Computed values

According to DFT (PBE), orthorhombic InGaPAs (No. 25) has an arithmetic mean of the Voigt and Reuss shear moduli of 34.67 GPa and an E_VRH of 86.97 GPa.
According to PET-MAD-S 1.6 (machine-learned potential), rhombohedral HfTaV4 (No. 166) has an arithmetic mean of the Voigt and Reuss shear moduli of 48.40 GPa, an E_VRH of 129.7 GPa, an elastic constant C11 of 196.4 GPa, an elastic constant C12 of 99.59 GPa, an elastic constant C13 of 108.1 GPa and an elastic constant C33 of 193.3 GPa.
At the PET-MAD-S 1.6+D3(BJ) (machine-learned potential) level, orthorhombic In2GaAlAs4 (No. 25) (fixed In2GaAlSb4 cell) shows an arithmetic mean of the Voigt and Reuss shear moduli of 27.02 GPa, an E_VRH of 57.41 GPa, a Poisson's ratio ν_H in the Hill approximation of 0.062, a longitudinal wave speed c_L in a polycrystal of 3.745 km/s, a shear sound speed (polycrystalline) of 2.559 km/s and a Debye temperature from elastic constants of 262.9 K.
According to PET-OMat-S (machine-learned potential), monoclinic Sr3Ir2S7 (No. 12) has an arithmetic mean of the Voigt and Reuss shear moduli of 15.06 GPa, an E_VRH of 41.78 GPa, a Poisson's ratio ν_H in the Hill approximation of 0.387, a longitudinal wave speed c_L in a polycrystal of 3.875 km/s, a shear sound speed (polycrystalline) of 1.662 km/s and a Debye temperature from elastic constants of 199.2 K.
At the SevenNet-0+D3(BJ) (machine-learned potential) level, half-Heusler TiNiGe shows an arithmetic mean of the Voigt and Reuss shear moduli of 34.33 GPa, an E_VRH of 96.16 GPa, an elastic constant C11 of 211.7 GPa, an elastic constant C12 of 136.1 GPa, an elastic constant C44 of 32.19 GPa and a Poisson's ratio ν_H in the Hill approximation of 0.401.
At the MACE-MPA-0 (machine-learned potential) level, tetragonal IrAgNiAl9 (No. 99) shows an arithmetic mean of the Voigt and Reuss shear moduli of 21.35 GPa, an E_VRH of 60.33 GPa, an elastic constant C11 of 168.5 GPa, an elastic constant C12 of 87.68 GPa, an elastic constant C13 of 89.85 GPa and an elastic constant C33 of 168.7 GPa.
At the revPBE level, cubic PbSiO3 (No. 221) shows an arithmetic mean of the Voigt and Reuss shear moduli of 111.5 GPa, an E_VRH of 277.4 GPa, an elastic constant C11 of 246.5 GPa, an elastic constant C12 of 148.1 GPa and an elastic constant C44 of 191.0 GPa. Measurements on PbSiO3 (amorphous) find a Young's modulus of 44.08 GPa.
At the GFN1-xTB (tight binding) level, trigonal Al3P2As (No. 156) shows an arithmetic mean of the Voigt and Reuss shear moduli of 34.53 GPa, an E_VRH of 88.83 GPa, an elastic constant C11 of 123.6 GPa, an elastic constant C12 of 46.45 GPa, an elastic constant C13 of 38.03 GPa and an elastic constant C33 of 131.4 GPa.
According to PET-OMat-S (machine-learned potential), trigonal TaNbCN (No. 156) has an arithmetic mean of the Voigt and Reuss shear moduli of 182.0 GPa, an E_VRH of 454.5 GPa, an elastic constant C11 of 536.6 GPa, an elastic constant C12 of 172.0 GPa, an elastic constant C13 of 149.7 GPa and an elastic constant C33 of 716.1 GPa.
According to MACE-MPA-0 (machine-learned potential), orthorhombic W4CoAl7 (No. 44) has an arithmetic mean of the Voigt and Reuss shear moduli of 47.88 GPa and an E_VRH of 130.0 GPa.
At the DFT (PBEsol) level, zinc-blende CdS (F-43m) shows an arithmetic mean of the Voigt and Reuss shear moduli of 18.07 GPa, an E_VRH of 49.31 GPa, an elastic constant C11 of 73.73 GPa, an elastic constant C12 of 54.01 GPa and an elastic constant C44 of 27.08 GPa. In the lab, CdS (P63mc) shows a Young's modulus of 41 GPa (polycrystal, 298 K). In the lab, CdS (hexagonal, P63mc) shows a shear modulus of 15 GPa (polycrystal, 293 K).
According to DFT (PBE), trigonal Te (No. 152) has an arithmetic mean of the Voigt and Reuss shear moduli of 15.26 GPa, an E_VRH of 37.00 GPa, an elastic constant C11 of 29.96 GPa, an elastic constant C12 of 7.07 GPa and an elastic constant C13 of 20.33 GPa. Experiment gives Te (P3121) a shear modulus of 15.7 GPa (A8), a Young's modulus of 41.2 GPa (A8), a C11 of 32.7 GPa (trigonal, single crystal), a C12 of 9 GPa (single crystal, 293 K, ultrasonic) and a C13 of 25 GPa (trigonal, adiabatic).